Computed values

Crystal	Space group	System	Theory	Remark	Substitution energy E_sub [eV]
CdSn₇O₈	No. 99	antimony replacing tin (site 1 of 7), sublattice concentration 1/14	PET-OMat-S (machine-learned potential)	doubtful: it includes the strain energy of another functional's geometry	0.94
ordered BaZr₀.₅Ti₀.₅O₃	No. 99	bismuth replacing zirconium, sublattice concentration 1/4	PET-OMat-S+D3(BJ) (machine-learned potential)	-	8.07
HfGe₅N₈	No. 166	oxygen replacing nitrogen (next to 4 Ge), sublattice concentration 1/16	r²SCAN+D3(BJ)	-	-1.30
Ta3MoN4	P2/m	B substituting for N (next to 1 Mo and 5 Ta), 1 in 16	PET-MAD-S 1.6 (machine-learned potential)	-	1.45
Cu₂Al₃	No. 164	palladium replacing copper, sublattice concentration 1/12	PET-OMat-S (machine-learned potential)	-	-1.67
Pb8SSe6Te	Cmmm	Sb substituting for Se (site 2 of 2), 1 in 12	AM05	doubtful: it includes the strain energy of another functional's geometry	1.93
TiMo₅IrAg	No. 25	gold replacing silver, sublattice concentration 1/4	MACE-MPA-0 (machine-learned potential)	-	-0.95
HfAuAg	P4/nmm	Ni substituting for Au, 1 in 8	LDA	doubtful: it includes the strain energy of another functional's geometry	0.75